formula, case, theory, remark, "transition-state level on the energy profile, with the gas-phase reactant as zero [eV]"
surface reaction SiH2I2* → SiHI2* + H* on the Ni-terminated δ-Ni2Si(100) surface (axes b < a < c), -, r²SCAN+rVV10//rev-vdW-DF2, the same calculation in rev-vdW-DF2 missed its lab check; it probably has a faster way to split, -2.76
reaction Ti(CH3)2Cp2* → Ti(cyclo[CCHCHCHCH])(CH3)2(Cp)* + H* on Si-terminated C54-TiSi2(111) precovered with 17.6 Ti per nm², 1.82 nm² cell, optB88-vdW//rev-vdW-DF2, "the same calculation in rev-vdW-DF2 missed its lab check on clean surfaces' barriers; the program warned about an electronic state; the barrier may be too low, as DFT didn't follow the whole path", -2.73
dissociation of adsorbed CH3CH(CH3)OH into adsorbed CH3CH(CH2)OH and H on Cu(111), -, RPBE//rev-vdW-DF2, -, 1.94
dissociation of adsorbed WO2Br2 into adsorbed WO2Br and Br on W(110), -, rev-vdW-DF2, this method missed its lab check, -4.41